Simulation summary

m-HfO₂, tellurium replacing oxygen (Te_O), on the O site with 3 Hf neighbours at a mean 2.08 Å, net spin 1 μB at charge +3 and 0 μB at charge +2, in a metastable form at charge +3 / r²SCAN (remark: it has rearranged away from the named sites; one charge is never the lowest (negative U); the host also self-traps holes; such energies were too low in their lab check) / vertical emission energy for radiative hole capture at charge state +2 0.31 eV / vertical photoionization energy for hole emission from charge state +3 2.11 eV